First-principles data

V₃Al (No. 123) by BEEF-vdW → average DOS within approximately ±0.2 eV of the Fermi level 0.798 states/eV per atom, average Fermi velocity 2.671 10⁵ m/s
Sr₂Ca₂Ru₄SiGe₃ (No. 107), +0.8% (001) biaxial strain by r²SCAN → theoretical band gap 0.00 eV
ZrTi₂Cu (No. 123) by r²SCAN → average DOS within approximately ±0.2 eV of the Fermi level 0.948 states/eV per atom, average Fermi velocity 2.148 10⁵ m/s, orientationally averaged unscreened plasma frequency 2.816 eV, free-carrier plasma energy in the ab plane 3.185 eV, Drude plasma frequency for light polarized along c 1.873 eV, orientationally averaged ρλ figure of merit 17.82 10⁻¹⁶ Ω m²
Cr₃WCu₄Al₄ (No. 107) by GGA-PBEsol → bulk modulus K 174 GPa
Ba₂SrCd₂ (No. 164) by LDA (VWN) → average DOS within approximately ±0.2 eV of the Fermi level 1.229 states/eV per atom
Al2B (P-3m1) by r²SCAN → atomic volume 12.6 Å³ per atom
CaLa2SnO (P4/mmm) by SevenNet-l3i5 (machine-learned potential) → bulk modulus K 58 GPa
Mg₂La₃In (No. 123) by GGA-PBEsol → ρ × λ parallel to the c axis 16.84 10⁻¹⁶ Ω m², Poisson's ratio (Hill) 0.284, polycrystalline longitudinal elastic wave velocity vl 3.493 km/s, isotropic aggregate VS 1.917 km/s, elastic-constant Debye temperature TD 205.2 K
TaNi5 (F-43m) by PET-MAD-S 1.6 (machine-learned potential) → atomic volume 11.6 Å³ per atom
BeCu₂GeSe₄ (No. 121) by PET-OMAD-S (machine-learned potential) → C44 47.31 GPa, largest normal-mode wavenumber at the simulation cell's Brillouin-zone center 501.5 cm-1, Poisson's ratio (Hill) 0.294, polycrystalline longitudinal elastic wave velocity vl 4.593 km/s, isotropic aggregate VS 2.480 km/s, elastic-constant Debye temperature TD 303.9 K
Pd9Ag2Au (P-3m1) by N12 → average DOS within approximately ±0.4 eV of the Fermi level 1.088 states/eV per atom, alloy formation enthalpy from the Pm3̄m parent compounds Pd₃Ag and Pd₃Au -2.677 meV per atom
TiMoN (No. 74) by r²SCAN+SOC → theoretical band gap 0.00 eV